According to ωB97M-V/SMD//B3LYP-D4 with no outer waters, the neutral complex [Ge(H<sub>3</sub>SiO<sub>4</sub>)<sub>2</sub>(OH)<sub>2</sub>] in water (tetrahedral, singlet, ligand bound by 2 O, protonated at O ×6; ligand, in any protonation state: silicate) has an intrinsic atomic orbital charge on Ge of 1.82 e, a mean intrinsic atomic orbital charge per H3SiO4 ligand of -0.47 e, a mean intrinsic atomic orbital charge per hydroxide ligand of -0.44 e and an intrinsic atomic orbital charge on the most positive H of 0.433 e. According to ωB97M-V/SMD//B3LYP-D4 with no outer waters, [GeF<sub>2</sub>(OH)<sub>4</sub>]²⁻ in aqueous solution (S = 0 state in an octahedral environment) has an intrinsic atomic orbital charge on Ge of 1.72 e, a mean intrinsic atomic orbital charge per F ligand of -0.68 e, a mean intrinsic atomic orbital charge per hydroxide ligand of -0.59 e and an intrinsic atomic orbital charge on the most positive H of 0.375 e. At the ωB97M-V/SMD//B3LYP-D4 with no outer waters level, the neutral complex [GeCl(OH)<sub>3</sub>] in water (T-4 geometry, singlet spin state) shows an intrinsic atomic orbital charge on Ge of 1.64 e, an intrinsic atomic orbital charge on the Cl ligand of -0.33 e, a mean intrinsic atomic orbital charge per hydroxide ligand of -0.44 e and an intrinsic atomic orbital charge on the most positive H of 0.426 e.